First-principles data

| Formula | Symmetry | System | Theory | Remark | Result |
|---|---|---|---|---|---|
| CsGdS2 | P6_3/mmc, hexagonal | - | HSE06 hybrid DFT | - | computed largest spacing between adjacent energy levels near the Fermi level 2.851 eV; computed E_LUMO − E_HOMO 2.851 eV; max. atomic spin moment m_s 6.864 Bohr magnetons |
| Co2NiAl | I-4m2 | neutral Ni-on-Co antisite (site 2 of 2), 32-atom cell | DFT (PBEsol) | - | avg. 1NN radial relaxation around the defect (+ outward, − inward) 0.001 angstrom; max. displacement of host atoms 0.020 angstrom |
| AgCu6Ir | P4/mmm, tetragonal | neutral copper vacancy (VCu) (next to 4 Ag and 8 Cu), 32-atom cell, from the pure elements | HSE06 hybrid DFT | doubtful: it includes the strain energy of another functional's geometry | formation enthalpy 0.76 eV |
| B2C8CuN8 | - | neutral carbon vacancy (VC) (site 1 of 3) in a sheet, 19-atom cell | r2SCAN meta-GGA | doubtful | CBM depth below vacuum 6.31 eV |
| H4MgNa2O8S2 | P-1, triclinic | phosphorus-for-oxygen substitution (PO) (site 4 of 4), 1 in 16 | r2SCAN+D3(BJ) | - | net spin magnetic moment per cell 1 Bohr magnetons; max. atomic spin moment m_s 0.352 Bohr magnetons |
| RhNiSi2 | P4mm | - | DFT-LDA | - | electronic DOS in a window of about ±0.4 eV centered on the Fermi energy 0.383 states/eV per atom |
| FeScZr2 | - | (001)-oriented film, about 8 Å thick (on the ordered crystal's own axes), with Ru for the outermost Fe | DFT (PBEsol) | - | workfunction 3.74 eV |
| MoTa5W6 | Immm, orthorhombic | neutral tantalum-on-tungsten antisite defect (TaW) (next to 1 Mo and 7 Ta), 24-atom cell, from the pure elements | PET-MAD-S 1.6 (machine-learned potential) | - | formation enthalpy 0.10 eV |